Computed values

Zn2SnSiAs2P2 (P1) | MACE-MPA-0 (machine-learned potential) | V/N: 22.7 A^3/atom
Rb2CaThO4 (P2/m) | MACE-MPA-0 (machine-learned potential) (remark: without LO-TO splitting) | highest phonon wavenumber at q = 0 (without LO–TO splitting): 495 cm⁻¹